First-principles data

[r²SCAN] chalcopyrite ZnGeAs2 (space group I-42d), Mn substituting for Ge, 1 in 8: a = 5.681 Å, c = 11.17 Å, mean dopant–neighbour distance over the 4 closest atoms = 2.434 Å, ΔV/V (per-atom volumes) = -0.100 %
[r2SCAN+rVV10] ZB gallium arsenide, Br substitutional on As, on 1 of 27 sublattice sites (remark: doubtful): energy of substitution = 1.79 eV
[r²SCAN] trigonal Ti10Si7 (space group P-31m), Al substitutional on Si (12-fold site), on 1 of 14 sublattice sites: a = 7.570 Å, c = 5.228 Å, mean dopant–neighbour distance over the 12 closest atoms = 2.820 Å, ΔV/V (per-atom volumes) = 0.790 %
[HSE12s] rhombohedral CsYbS2(11-20) slab (space group R-3m), slab thickness = 4.0 Å (remark: 4f levels left out): calculated minimum vertical band gap = 3.869 eV
[r2SCAN+rVV10] monoclinic Ti2ZrMoSe8 (space group C2/m): magnetic moment per atom = 0.18 μB per atom
[HSE] YLu3Zn4P4O4 (space group Pm) (remark: doubtful: it includes the strain energy of another functional's geometry): mixing enthalpy with respect to R-3m LuZnPO and R-3m YZnPO = 0.190 meV atom⁻¹
[MACE-MPA-0 (machine-learned potential)] trigonal NbCrW2Os12 (space group P3m1): compression modulus = 371 GPa
[BEEF-vdW] Sc5NCl8 (space group C2/m): calculated largest gap near EF = 2.885 eV, calculated energy gap between occupied and unoccupied states = 0.000 eV
[r2SCAN+D4] alpha-thorium tetrachloride(100) slab, slab thickness = 6.4 Å (remark: doubtful: the cells may differ in a second way, such as a distortion that only some of them made, so their differences needn't come from the stated change): ionization potential = 8.54 eV
[rev-vdW-DF2] MgLa3Al2 (space group P-3m1), Zr substituting for La (next to 4 Al and 4 Mg), 1 in 18: near-Fermi-level density of states (DOS, window half-width ≈ 0.4 eV) = 0.731 states/eV per atom
[HISS] tetragonal MgLa2Y(110) slab (space group P4mm), slab thickness = 5.2 Å: work function Φ = 2.79 eV
[WC] trigonal Mn2Rh3Ge(11-20) slab (space group P-3m1), slab thickness = 8.5 Å: magnetic moment per atom = 1.41 μB per atom
[rev-vdW-DF2] hexagonal InGaS2 (space group P63mc), neutral vacant Ga site, 32-atom supercell, elemental reference states: formation energy = 2.58 eV
[r²SCAN] monoclinic MgAu5Ag2 (space group C2/m), Cd substitutional on Mg, on 1 of 4 sublattice sites: a = 5.772 Å, b = 5.778 Å, c = 8.829 Å, mean dopant–neighbour distance over the 12 closest atoms = 2.926 Å, ΔV/V (per-atom volumes) = 0.607 %
[rVV10] monoclinic TaZrS4 (space group P2/m), neutral vacant S site (next to 1 Ta and 2 Zr), 24-atom supercell, elemental reference states: formation energy = 3.33 eV
[r²SCAN] RbPdF6, slab cut parallel to the (11-20) plane, thickness ≈ 8 Å, indices referred to the ordered cell, Cl substituted for the outermost F: work function Φ = 7.33 eV
[HSE] monoclinic Ca2ZnGa6(110) slab (space group C2/m), slab thickness = 20.1 Å: calculated Eg = 0.00 eV
[PET-OMat-S+D3(BJ) (machine-learned potential)] ZrBrCl (space group P21/m): volume = 23.1 Å³ per atom
[GGA-PBEsol] cubic Cu6ZnO8 (space group Fm-3m): near-Fermi-level density of states (DOS, window half-width ≈ 0.4 eV) = 0.473 states/eV per atom
[r2SCAN+rVV10] NiWO4 (space group P2/c), Ru substituting for Ni, 1 in 4 (remark: not the ground state): net magnetic moment of the simulation cell (spin only) = 6 Bohr magnetons, maximum site-projected spin moment = 1.659 Bohr magnetons
[HSE] La2Pd6B (space group R-3m), (0001) surface, 20.5 Å film: calculated Eg = 0.00 eV
[vdW-DF3-opt1] rhombohedral W7Co6(10-11) slab (space group R-3m), slab thickness = 12.2 Å: calculated Eg = 0.00 eV
[HSE] tetragonal Ti3MoNi2 (space group P4/mmm): calculated Eg = 0.00 eV
[HSE] 1T-titanium diselenide (space group P-3m1), Ge substitutional on Ti, on 1 of 9 sublattice sites (remark: doubtful: it includes the strain energy of another functional's geometry): energy of substitution = 3.91 eV